Computed values

GaSe (gallium monoselenide), nanosheet by PBE0@PBE -> VBM depth below vacuum 6.53 eV
Au in Im-3m, (110) surface, 4.6 Å film by DFT (PBEsol) -> DOS within ~0.2 eV of EF 0.334 states/eV per atom
dhcp aluminium in P6_3/mmc, hexagonal, B at a substitutional site (site 1 of 2), biaxial ε∥ = +2% on (0001), doping level 1/36 by DFT (PBE) -> DOS within ~0.4 eV of EF 0.407 states/eV per atom
zinc-blende SiGe by optB86b-vdW -> calculated smallest valence-to-conduction band gap at the same k-point 1.253 eV